First-principles data

Formula; System; Theory; Remark; Oxygen K-edge photoabsorption cross section at peak 1 of 2 [Mb]; Oxygen K-edge photoabsorption cross section at peak 2 of 2 [Mb]
amorphous InGaZnO4 generated with a cooling rate of 270 K/ps; O atom (neighbours Ga at 1.84 Å (which has 4 O), Zn at 1.94 Å (4 O), Zn at 1.97 Å (4 O), In at 2.52 Å (6 O)), pristine structure from quench run 5, 1 eV line broadening, absolute energy scale set by the measured peak of ZnO; r²SCAN with a full core hole; "not checked against measurements; a learned potential made the glass"; 1.44; 0.38